crystal & symmetry & case & functional & remark & result \\
\hline
Ni2Pt & P2/m & (001) surface & r2SCAN & - & adsorption energy of O by r2SCAN 1.06 eV \\
Zn$_2$Ti$_3$Nb$_2$N$_4$ (0001) surface & R$\bar{3}$m, No. 166 & - & r2SCAN & - & adsorption energy of O by r2SCAN -0.65 eV; adsorption energy of CO by r2SCAN -0.61 eV; adsorption energy of O less that of CO by r2SCAN -0.04 eV \\
Ni$_3$B & Pnma, No. 62 & slab: large & r2SCAN & −0.64 eV on another face & adsorption energy of O by r2SCAN -0.43 eV \\
TiAuGa$_2$ (111) surface & P4/mmm, No. 123 & - & r2SCAN & - & adsorption energy of O by r2SCAN -1.26 eV \\
CoPd (0001) surface & P$\bar{3}$m1, No. 164 & slab: large & r2SCAN & - & adsorption energy of O by r2SCAN 2.47 eV \\
Pt$_3$AuHgIn (001) surface & C2/m, No. 12 & slab: large & r2SCAN & - & adsorption energy of O by r2SCAN 2.38 eV; adsorption energy of OOH by r2SCAN 4.26 eV; adsorption energy of O less that of OOH by r2SCAN -1.88 eV \\
Pd$_3$Pt$_5$Au$_4$ (001) surface & Pmmm, No. 47 & - & r2SCAN & - & adsorption energy of O by r2SCAN 2.41 eV; adsorption energy of OOH by r2SCAN 4.21 eV; adsorption energy of O less that of OOH by r2SCAN -1.80 eV \\